Simulation summary

| crystal | symmetry | case | functional | result |
|---|---|---|---|---|
| GeSi₁₁C₁₂ | No. 157 | - | HSE06+D3 | calculated band-gap energy (incl. SOC) 3.13 eV; density 3.57 g/cm3; formation energy ΔE_cp relative to the most competing phases 32 meV/atom |
| Ag₁₅Ge₂P₁₅N₃₂ | No. 3 | - | r2SCANh | calculated band-gap energy (incl. SOC) 2.70 eV; density 6.25 g/cm3; formation energy ΔE_cp relative to the most competing phases 136 meV/atom |
| Ag16PbMg7Ge8Se32 | P1 | - | HSEsol | calculated band-gap energy (incl. SOC) 1.43 eV |
| Mg₈Ag₁₅TlGe₈Se₃₂ | No. 81 | - | HSE06 hybrid DFT | calculated band-gap energy (incl. SOC) 0.95 eV; density 5.02 g/cm3; formation energy ΔE_cp relative to the most competing phases 13 meV/atom |
| Ta₇PdBaK₇O₂₄ | No. 160 | - | r2SCANh | calculated band-gap energy (incl. SOC) 2.05 eV; density 7.12 g/cm3; formation energy ΔE_cp relative to the most competing phases 18 meV/atom |
| RbLi2Bi2SbTe3Se3 | C2/m | gap: HSE06, wavelength: 500, thickness: 500 | HSE06 (with r2SCAN's spin-orbit coupling added) | calculated band-gap energy (incl. SOC) 0.97 eV; calculated band gap indirectness with SOC (E_dir − E_g) 0.18 eV |
| Mg3ZnInGa7Te16 | P-4 | - | HSE06 hybrid DFT | calculated band-gap energy (incl. SOC) 1.65 eV |
| Al₄AgNa₃O₈ | No. 81 | - | HSE06 hybrid DFT | calculated band-gap energy (incl. SOC) 3.82 eV |
| Re₂NiZn₂TeO₁₄ | No. 163 | - | HSE06 hybrid DFT | calculated band-gap energy (incl. SOC) 2.80 eV |
| RuZn₁₆Si₁₅N₃₂ | No. 1 | - | r2SCANh | calculated band-gap energy (incl. SOC) 2.30 eV; density 5.06 g/cm3; formation energy ΔE_cp relative to the most competing phases 40 meV/atom |
| OsCa₁₅O₁₆ | No. 65 | - | HSE06 hybrid DFT | calculated band-gap energy (incl. SOC) 2.89 eV |
| Ti₃HfBa₄O₁₂ | No. 107 | - | HSE06 hybrid DFT | calculated band-gap energy (incl. SOC) 3.60 eV |
| Re₇IrTe₈Se₈Cl₃₂ | No. 1 | - | HSE06+D3 | calculated band-gap energy (incl. SOC) 1.89 eV; density 4.77 g/cm3; formation energy ΔE_cp relative to the most competing phases 37 meV/atom |
| Y₈CuSc₇O₃₂ | No. 8 | - | HSE06 hybrid DFT | calculated band-gap energy (incl. SOC) 1.73 eV |
| V₈Bi₇SrO₃₂ | No. 1 | - | HSE06 hybrid DFT | calculated band-gap energy (incl. SOC) 1.17 eV |
| Li2Mg5BeIn2Te10 | P1 | - | HSE06 hybrid DFT | calculated band-gap energy (incl. SOC) 2.38 eV |
| Li2TlCa4InO8 | Cmmm | - | HSE06 hybrid DFT | calculated band-gap energy (incl. SOC) 2.62 eV |
| Li11CuZr4Nb4Te8O48 | P1 | - | r2SCANh | calculated band-gap energy (incl. SOC) 1.79 eV; density 5.30 g/cm3; formation energy ΔE_cp relative to the most competing phases 20 meV/atom |
| Ti₁₂Zr₄PtPb₁₅O₄₈ | No. 8 | - | r2SCANh | calculated band-gap energy (incl. SOC) 3.06 eV; density 7.77 g/cm3; formation energy ΔE_cp relative to the most competing phases 37 meV/atom |
| Ba7CaO8 | Fm-3m | - | HSE06 hybrid DFT | calculated band-gap energy (incl. SOC) 3.21 eV |
| TcMo₇Zn₂₃CuN₃₂ | No. 8 | - | r2SCANh | calculated band-gap energy (incl. SOC) 1.57 eV; density 6.00 g/cm3; formation energy ΔE_cp relative to the most competing phases 19 meV/atom |
| N₈O₁₆AuP₇F₄₈ | No. 65 | - | HSE06+D3 | calculated band-gap energy (incl. SOC) 4.67 eV; density 2.78 g/cm3; formation energy ΔE_cp relative to the most competing phases 8 meV/atom |
| Ga₈CuLi₇S₁₆ | No. 81 | - | HSE06 hybrid DFT | calculated band-gap energy (incl. SOC) 3.48 eV |
| Cs6Ta5SbSi6S30 | P1 | - | HSEsol | calculated band-gap energy (incl. SOC) 1.58 eV; density 3.94 g/cm3; formation energy ΔE_cp relative to the most competing phases 23 meV/atom |